DFT results

PBEsol run on HfNi2B2 (space group I4/mmm), neutral B-on-Ni antisite, 25-atom cell finished: density of states N(E) averaged over approximately EF ± 0.4 eV = 0.513 states/eV per atom
HSE06 run on VPd5As (space group P4/mmm), Ag substituting for Pd (11-fold site), 1 in 20 finished: density of states N(E) averaged over approximately EF ± 0.4 eV = 0.250 states/eV per atom, degree of spin polarisation around EF = 29.97 %, net spin magnetization integrated over the cell = 9.642 Bohr magnetons, maximum atom-resolved spin moment = 2.495 Bohr magnetons
HSE06 run on tetragonal ordered Hf0.5Ti0.5TaGe (space group I4mm), Pb substitutional on Ta, 1 in 10 finished: density of states N(E) averaged over approximately EF ± 0.4 eV = 0.368 states/eV per atom
HSE06 run on tetragonal AuInSn (space group P4_2/mmc), Mg substitutional on Sn, 1 in 8 finished: density of states N(E) averaged over approximately EF ± 0.4 eV = 0.318 states/eV per atom
rVV10 run on orthorhombic Al2RhRu3Ti2 (space group Pmm2), neutral missing Rh atom, 32-atom cell finished: density of states N(E) averaged over approximately EF ± 0.4 eV = 0.378 states/eV per atom
HSE06 run on trigonal AsCo6P5Ta3 (space group P31c), far pair finished: density of states N(E) averaged over approximately EF ± 0.4 eV = 0.364 states/eV per atom
HSE06 run on Pd3In2S2 (space group R-3m) finished: density of states N(E) averaged over approximately EF ± 0.4 eV = 0.328 states/eV per atom
r2SCAN run on rhombohedral Ag3Se3Sn (space group R-3), neutral antisite Sn on the Ag sublattice, 28-atom cell finished: density of states N(E) averaged over approximately EF ± 0.4 eV = 0.188 states/eV per atom
r2SCAN run on rhombohedral BaPb3 (space group R-3m) finished: density of states N(E) averaged over approximately EF ± 0.4 eV = 0.470 states/eV per atom
LDA run on triclinic LaO2 (space group P-1), Cl substitutional on O (site 3 of 3), 1 in 18 finished: density of states N(E) averaged over approximately EF ± 0.4 eV = 0.580 states/eV per atom
HSE06+D3(BJ) run on orthorhombic ordered TaW0.5Mo0.5S4 (space group Imm2), As substitutional on S (site 4 of 4), 1 in 16 finished: density of states N(E) averaged over approximately EF ± 0.4 eV = 0.383 states/eV per atom
HISS+SOC run on orthorhombic Ir7Nb5 (space group Pmm2), Ta substitutional on Nb (site 2 of 3), 10% Ta finished: density of states N(E) averaged over approximately EF ± 0.4 eV = 0.609 states/eV per atom